Computed values

Compound & Symmetry & Method & net magnetic moment μ [μ_B/atom] \\
\hline
PaNpVO6 & P-31c & r2SCAN & 0.56 \\
Rb$_2$AgCrS$_4$ & Fddd & r2SCAN+rVV10 & 0.00 \\
CoFe3Cr2(PO4)6 & R3 & r2SCAN+U & 0.03 \\
MoMn$_2$Ni$_9$ & P4/mmm & r2SCAN & 0.00 \\
TiTaMn$_2$Ir$_2$Al$_2$ & P$\bar{4}$m2 & r2SCAN & 0.12 \\
PaSeBr$_2$ & P2$_1$/m & r2SCAN+rVV10 & 0.00 \\
Li$_2$CuPa$_2$S$_6$ & C2/m & r2SCAN & 0.00 \\
Y$_5$RuIr$_4$ & P4/mmm & r2SCAN & 0.00 \\
AuTiF$_6$ & C2/m & r2SCAN+U+rVV10 & 0.00 \\
C$_{30}$H$_{18}$F$_{12}$N$_6$P$_2$RhS$_6$ & C2/m & r2SCAN+rVV10 & 0.01 \\
CeRu2P2 & I4/mmm, no. 139 & r2SCAN & 0.13 \\
NaCe$_2$Se$_4$ & I$\bar{4}$2d & r2SCAN & 0.00 \\
TaV$_4$Ga$_3$ & Immm & r2SCAN & 0.00 \\
RaSr2Mn2Si4O14 & C2 & r2SCAN+U & 0.35 \\
MnCu7Zn4 & P-1 & r2SCAN & 0.00 \\
Na$_2$ReCl$_6$ & R$\bar{3}$ & r2SCAN+rVV10 & 0.00 \\